- Ga2PdTb (Cmcm): DFT-r2SCAN (remark: 4f levels left out) theoretical E_gap 0.00 eV
- CuZrGeAs (P4/nmm): DFT-r2SCAN theoretical E_gap 0.00 eV
- Sr2LaBiO6 (P21/c): an optimally tuned hybrid with spin-orbit coupling theoretical E_gap 4.09 eV
- BeLiN (P2_1/c), neutral vacant N site, at the N-rich extreme: DFT-r2SCAN E_form 5.15 eV